Simulation summary

LC-ωPBE-D3(BJ)/SMD//B3LYP-D4 run on Si nitride Si-N bond cleavage by F⁻ (Si(NH2)2F-NHSiH3 cluster, water as solvent), 2 additional explicit water molecules, 1 M etchant, associative mechanism, second alternative to the lowest pathway found (remark: this method missed its lab check; ωB97M-V's Si-N barriers are far below those from measured etch rates) finished: Gibbs free energy of activation ΔG‡ at 25 °C for the greatest climb from the reactants or any previously reached minimum = 80.9 kJ/mol
ωB97M-V/C-PCM//B3LYP-D4 run on ethylenediamine-mediated hydrolysis of the Si–O linkage in the SiO2 model compound Si(OH)3-OSi(OH)3 under aqueous conditions, explicit solvation by 3 further H2O, 1 mol dm⁻³ etchant, by an associative mechanism (remark: this method missed its lab check) finished: Gibbs free energy of activation ΔG‡ at 25 °C for the greatest climb from the reactants or any previously reached minimum = 43.4 kJ/mol, log10 of the per-bond transition state theory rate in s⁻¹ at 25 °C in 1 M etchant = 5.2